Calculated properties

According to WC, hexagonal YPtAl (space group P-62m, No. 189) has a mean atomic volume of 19 Å^3/atom.

At the r2SCANh level, stannite Cu2ZnGeS4 shows a mean atomic volume of 19 Å^3/atom.